Calculated properties

r2SCANh predicts that MgHgCd2S4 [I-42m] has an optical dielectric constant of 5.21, a min ω_opt(Γ) of 43 cm⁻¹ and a wavenumber of the highest vibrational mode at the Brillouin zone center with TO–LO splitting of 371 cm⁻¹.